Simulation summary

## Si–Ge bond cleavage in SiH(GeH$_{3}$)$_{2}$-GeH$_{3}$ (a cluster model of SiGe) by OH⁻ in aqueous solution, 3 extra explicit H2O, [etchant] = 1 M, associative pathway
LC-ωPBE-D3(BJ)/SMD//B3LYP-D4 results
remark: this method missed its lab check; ωB97M-V's barriers for Ge and SiGe are far above those from measured etch rates
Gibbs energy barrier at 25 °C (largest rise from the reactants or any minimum reached first): 64.9 kJ/mol
log10 of the Eyring rate per bond in s⁻¹ (25 °C, 1 mol/L of etchant): 1.4

## Si–O bond scission in aqueous Si(OH)$_{3}$-OSiF$_{3}$, a molecular model of SiO$_{2}$, by H2O with the aid of H$_{3}$PO$_{4}$, 3 extra explicit H2O, [etchant] = 1 M, associative pathway
PBE0-D3(BJ)/SMD//B3LYP-D4 results
remark: this method missed its lab check
Gibbs energy barrier at 25 °C (largest rise from the reactants or any minimum reached first): 76.4 kJ/mol
log10 of the Eyring rate per bond in s⁻¹ (25 °C, 1 mol/L of etchant): -0.6

## aqueous cleavage of the Si-H bond of Si(SiH3)3-H (a cluster model of silicon) by F⁻ with NH4⁺, 3 additional explicit water molecules, 1 M preassociated etchant, associative pathway
r2SCAN-D4/SMD//B3LYP-D4 results
remark: this method missed its lab check
Gibbs energy barrier at 25 °C (largest rise from the reactants or any minimum reached first): 89.3 kJ/mol
log10 of the Eyring rate per bond in s⁻¹ (25 °C, 1 mol/L of preassociated etchant): -2.8

## the aqueous cleavage of the Si-O bond of Si(OH)2-O in the ring Si(OH)2O(SiH2O)4 (a cluster model of SiO2) by F⁻, 3 further explicit waters, etchant at 1 mol/L, associative path
PBE0-D3(BJ)/SMD//B3LYP-D4 results
remark: this method missed its lab check
Gibbs energy barrier at 25 °C (largest rise from the reactants or any minimum reached first): 57.8 kJ/mol
log10 of the Eyring rate per bond in s⁻¹ (25 °C, 1 mol/L of etchant): 2.7